First-principles data

| Compound | Space group | Case | experiment | Method | Remark | Result |
|---|---|---|---|---|---|---|
| ScTaSbP | P-6m2 | +1.2% uniaxial strain along [0001] | - | PBEsol | - | electronic DOS in a window of about ±0.4 eV centered on the Fermi energy 0.440 states/eV per atom; strain energy per atom 1.045 meV per atom; σ_uniaxial (tensile > 0) 1.198 GPa |
| Ta2Nb2MoWN6 | P-6 | - | - | LDA | - | electronic DOS in a window of about ±0.4 eV centered on the Fermi energy 0.414 states/eV per atom |
| ThNi4Al8 | I4/mmm | - | - | PBEsol | - | electronic DOS in a window of about ±0.4 eV centered on the Fermi energy 0.384 states/eV per atom; Hill shear modulus 87.05 GPa; E_Hill 214.9 GPa; elastic modulus C11 285.6 GPa; elastic modulus C12 67.24 GPa; elastic modulus C13 63.69 GPa |
| PdNi6Cu2Sn3 | P-3m1 | at 3 GPa | - | PBEsol | - | electronic DOS in a window of about ±0.4 eV centered on the Fermi energy 0.550 states/eV per atom |
| InBN2 | R32 | - | - | rev-vdW-DF2 | - | electronic DOS in a window of about ±0.4 eV centered on the Fermi energy 0.130 states/eV per atom |
| W2V2S3Se5 | Pm | - | - | optB88-vdW | doubtful | electronic DOS in a window of about ±0.4 eV centered on the Fermi energy 0.492 states/eV per atom |
| ZrTiV4Si12 | P2 | - | - | TPSS | - | electronic DOS in a window of about ±0.4 eV centered on the Fermi energy 0.357 states/eV per atom |
| ordered SnS0.5Se1.5 | P-6m2 | on the lattice of W2SSe3 | - | r2SCAN+D3(BJ) | - | electronic DOS in a window of about ±0.4 eV centered on the Fermi energy 0.473 states/eV per atom |
| Co10NiCu | P3m1 | - | - | LDA | - | electronic DOS in a window of about ±0.4 eV centered on the Fermi energy 1.035 states/eV per atom; DOS spin polarization near E_F -49.48 %; max. atomic spin moment m_s 1.649 Bohr magnetons |
| ordered Hf0.4Zr0.6Se2 | C2/m | +0.75% uniaxial strain along [010] | - | PBE | doubtful | electronic DOS in a window of about ±0.4 eV centered on the Fermi energy 0.337 states/eV per atom |
| HfZrRe2Si2 | P-62m | - | - | r2SCAN | - | electronic DOS in a window of about ±0.4 eV centered on the Fermi energy 0.237 states/eV per atom |
| YFe3GaBi | P-6m2 | -1.5% uniaxial strain along [1-100] | - | PBEsol | - | electronic DOS in a window of about ±0.4 eV centered on the Fermi energy 0.655 states/eV per atom; max. atomic spin moment m_s 2.061 Bohr magnetons; strain energy per atom 2.034 meV per atom; σ_uniaxial (tensile > 0) -2.438 GPa |
| ReAl6 | Cmcm | - | - | PBE | - | electronic DOS in a window of about ±0.4 eV centered on the Fermi energy 0.248 states/eV per atom |
| Mo3SnSe8 | P-6m2 | on the lattice of Mo3SnS8 | - | LDA | - | electronic DOS in a window of about ±0.4 eV centered on the Fermi energy 0.205 states/eV per atom |
| ZrTaW4N6 | P3m1 | +1.5% biaxial strain in the (0001) plane | - | PBE | - | electronic DOS in a window of about ±0.4 eV centered on the Fermi energy 0.445 states/eV per atom |
| Ta5TiC2N4 | Cm | - | - | PBE | - | electronic DOS in a window of about ±0.4 eV centered on the Fermi energy 0.339 states/eV per atom |
| ordered Mo0.5W0.5N | P-6 | on the lattice of ZrWN2 | - | MS2 | - | electronic DOS in a window of about ±0.4 eV centered on the Fermi energy 0.872 states/eV per atom |
| Hf2ZrNbO8 | I-42m | - | - | PBE | doubtful | electronic DOS in a window of about ±0.4 eV centered on the Fermi energy 0.333 states/eV per atom |
| Fe | I4/mmm | -1.2% uniaxial strain along [001] | unstrained Fe (γ (fcc)): ordered moment = 0.7 μB (for Fe, precipitates in fcc copper, 1.5-4.6 K, neutron diffraction) | PBE | - | electronic DOS in a window of about ±0.4 eV centered on the Fermi energy 1.290 states/eV per atom; highest Γ-point phonon frequency of the simulation cell 269.9 cm⁻¹; max. atomic spin moment m_s 1.486 Bohr magnetons; strain energy per atom 1.365 meV per atom; σ_uniaxial (tensile > 0) -2.789 GPa |
| TaSnSe4 | P-3m1 | - | - | LDA | doubtful | electronic DOS in a window of about ±0.4 eV centered on the Fermi energy 0.564 states/eV per atom |
| ZrTi2NbSi8 | Pm | - | - | r2SCAN | - | electronic DOS in a window of about ±0.4 eV centered on the Fermi energy 0.325 states/eV per atom |
| CoPt4Ni3Si8 | Pm | +2.4% uniaxial strain along [001] | - | TPSS | - | electronic DOS in a window of about ±0.4 eV centered on the Fermi energy 0.288 states/eV per atom |
| CoWP | Pnma | +1.2% shear strain between [010] and [001] | - | WC | - | electronic DOS in a window of about ±0.4 eV centered on the Fermi energy 0.626 states/eV per atom; strain energy per atom 0.665 meV per atom; σ_shear 1.461 GPa |
| Ag2Cu7Sn3 | P3m1 | - | - | PBE | - | electronic DOS in a window of about ±0.4 eV centered on the Fermi energy 0.234 states/eV per atom |
| Ti | Fm-3m | - | - | PBE | - | electronic DOS in a window of about ±0.4 eV centered on the Fermi energy 1.692 states/eV per atom |
| ZrTaCu2 | P4mm | at 4 GPa | - | PBEsol | - | electronic DOS in a window of about ±0.4 eV centered on the Fermi energy 0.864 states/eV per atom |
| TaMo3S8 | Pmm2 | -2.4% uniaxial strain along [001] | - | PBE | - | electronic DOS in a window of about ±0.4 eV centered on the Fermi energy 0.229 states/eV per atom |
| ordered Zr0.25Ti0.75Si2 | C222 | +2% uniaxial strain along [100] | - | WC | - | electronic DOS in a window of about ±0.4 eV centered on the Fermi energy 0.351 states/eV per atom |
| ordered WGe0.5Si1.5 | Cmmm | -3% uniaxial strain along [100] | - | PBE | - | electronic DOS in a window of about ±0.4 eV centered on the Fermi energy 0.178 states/eV per atom |
| Hf3Zr3Al6C10 | P3m1 | +4.5% biaxial strain in the (11-20) plane, other dimensions held | - | r2SCAN | - | electronic DOS in a window of about ±0.4 eV centered on the Fermi energy 0.090 states/eV per atom; average of the two in-plane principal stresses (tension taken as positive) 18.64 GPa |
| TiCrN2 | R-3m | - | - | PBEsol | - | electronic DOS in a window of about ±0.4 eV centered on the Fermi energy 0.405 states/eV per atom; DOS spin polarization near E_F -6.46 %; max. atomic spin moment m_s 2.191 Bohr magnetons; energy difference ΔE with respect to the P-3m1 ordered configuration -38.39 meV per atom |
| Ru4Pt2NiAl7 | P4mm | - | - | TPSS | - | electronic DOS in a window of about ±0.4 eV centered on the Fermi energy 0.439 states/eV per atom |